DFT results

At the LDA level, the (11-20) surface of CuPt-ordered InGaSb2 [R3m] (6.6 Å film) shows a mean nearest-neighbor separation of 2.663 angstrom, a distance between the top and bottom atomic planes of the slab of 5.105 angstrom and a minimum atomic pair distance r_min of 2.606 angstrom. At the vdW-DF-C09 level, a Sb-on-Sn substitution (SbSn) in Na₆ZnSn₂ [C2/m] (doped with 12.5% antimony) shows a near-Fermi-level density of states (DOS, window half-width ≈ 0.4 eV) of 0.170 states/eV per atom. According to PET-OMAD-S (machine-learned potential), the (010) face of InGaAsSb [Pmm2] (d_slab = 11.0 Å) has a surface energy per unit area of 0.49 J/m². At the r²SCAN level, a Bi-on-Se substitution (BiSe) (next to 3 Mo) in TaMoS₂Se₂ [P3m1] (1 out of 8) shows a near-Fermi-level density of states (DOS, window half-width ≈ 0.4 eV) of 0.497 states/eV per atom. According to GGA-PBE, the (112̄0) face of In₄AlP₅ [R3m] (d_slab = 4.1 Å) has a surface energy per unit area of 0.49 J/m². At the GGA-PBEsol level, a neutral missing Ge atom (VGe) in HfGe₂SiO₈ [Cmmm] (24-site supercell, all Δμ = 0 relative to the elemental phases) shows a defect formation energy of 9.94 eV. According to GGA-PBE, the (001) face of rocksalt MgO (d_slab = 4.3 Å) has a CBM depth below vacuum of 1.97 eV. As measured, MgO (Fm-3m) has an electron affinity of 0.85 eV. At the PET-MAD-S 1.6 (machine-learned potential) level, NaGaTe₂ [I4/mcm] shows an elastic tensor component C44 of 12.00 GPa and a polycrystalline Poisson's ratio ν (Hill average) of 0.312. At the r²SCAN level, a Te-on-Se substitution (TeSe) in PdSe₂ [Pa3̄] (1 out of 16) shows a ΔE_sub of 0.05 eV. According to rSCAN, the (010) face of Si₃CSn₂ [Imm2] (d_slab = 17.7 Å) has a WF of 4.53 eV. At the PBE+D3 level, the (111) face of antifluorite Li₂Se (d_slab = 10.3 Å) shows a surface energy per unit area of 0.52 J/m². At the LDA level, the neutral O self-interstitial (Oᵢ) in Mg₇ZnO₈ [C2/m] (32-site supercell, all Δμ = 0 relative to the elemental phases) (remark: doubtful: it includes the strain energy of another functional's geometry) shows a defect formation energy of 1.49 eV.